DFT results

Task: estimate the DFT (r2SCAN) result for the recoil ejection of InF from the surface of amorphous InGaZnO4 slab, bare before O was replaced by 2 F at 0.9 per nm² (kick along the outward normal to the group InF as a whole with ligands that it shared with its neighbours, which has 3 In-O and 1 F-Ga bonds to the surface and whose In lies 1.10 Å below the highest atom, 1.16 nm² cell at 0 K) (remark: a learned potential made the glass).
Answer: mean length of its In-O bonds to the surface (before the kick) 2.04 Å, length of its F-Ga bond to the surface (before the kick) 1.94 Å, In-F bond length within the group (before the kick) 2.12 Å, total Bader charge of the group (before the kick) 1.10 e, Bader charge of the kicked In (before the kick) 1.85 e and mean Bader charge of the Ga bonded to it (before the kick) 1.93 e